[HISS] Mo5Al [Cmmm]: density of electronic states g(E) within roughly 0.2 eV on either side of the Fermi level = 0.729 states/eV per atom